DFT results

DFT-PBEsol gives a neutral Si vacancy defect (site 5 of 6) in ordered Sn0.1Ge0.3Si0.6 (Cm) (30-atom cell) (remark: doubtful) a total spin moment per cell of 0.204 μB and a maximum site-projected spin moment of 0.030 μB.
DFT-PBEsol predicts that substitutional N on the O site (next to 1 Al, 1 Cu and 2 In) in ordered CuIn0.5Al0.5O2 (P2/m) (1 in 16) has a total spin moment per cell of 0.999 μB and a maximum site-projected spin moment of 0.133 μB.
DFT-PBEsol gives substitutional S on the O site (next to 2 Ni) in Ni2Y2O7 (Fd-3m) (1 in 28) (remark: doubtful: the moment doesn't fit the electron count, so bands are partly filled on this k-mesh) a total spin moment per cell of 3.318 μB and a maximum site-projected spin moment of 0.588 μB.
DFT-r2SCAN predicts that a neutral Br interstitial in NaSrLaBr6 (P3) (27-atom cell) has a total spin moment per cell of 1 μB and a maximum site-projected spin moment of 0.515 μB.
DFT-HSE06 gives Zn substituting for Co in a sheet of CoAlCl6 (1 in 4) a total spin moment per cell of 1 μB and a maximum site-projected spin moment of 0.127 μB.
AK13 gives a neutral In vacancy defect (site 1 of 4) in Ga2In4P5As (Cm) (36-atom cell) (remark: doubtful: the moment doesn't fit the electron count, so bands are partly filled on this k-mesh) a total spin moment per cell of 2.334 μB and a maximum site-projected spin moment of 0.426 μB.
rev-vdW-DF2 gives substitutional W on the Ta site in barium metatantalate (BaTa2O6) (C2/m) (1 in 12) a total spin moment per cell of 1 μB and a maximum site-projected spin moment of 0.748 μB.
WC predicts that S substituting for N in P4N3Cl11 (R3) (1 in 6) has a total spin moment per cell of 1 μB and a maximum site-projected spin moment of 0.198 μB.